Calculated properties

Task: estimate the SCAN result for SSe7Sn4 (Cm) (remark: doubtful: it includes the strain energy of another functional's geometry).
Answer: formation energy -0.37 eV/atom

Task: estimate the HSE06 hybrid DFT result for Ge4La2PdRh(110) (Amm2) (6.2 Å thick layer).
Answer: work function 3.89 eV

Q: What does DFT (PBEsol) give for Br2ClTl3 (P-3m1)?
A: The computed band gap is 1.89 eV.

Q: What does r²SCAN+SOC give for neutral tungsten on the tantalum site in MoTa2W (Fm-3m) (supercell size: 32 atoms, reference: pure elements)?
A: The formation energy is 0.06 eV.

Task: estimate the DFT (PBEsol) result for Al2CaTe4 (I422).
Answer: computed band gap 1.21 eV

Task: estimate the DFT (PBEsol) result for Pt substituting for Cu (next to 10 Co and 2 Cu) in Co3Cu2 (Cm) (1 in 12).
Answer: substitution energy -0.57 eV

Q: What does rVV10 give for an atomically thin sheet of S3Se5Sn3V (Pm) (thickness 1 layer)?
A: The formation energy is -0.34 eV/atom.

Task: estimate the DFT (PBEsol) result for BFS (Amm2).
Answer: computed widest gap near the Fermi level 2.427 eV and computed gap between filled and empty levels 2.427 eV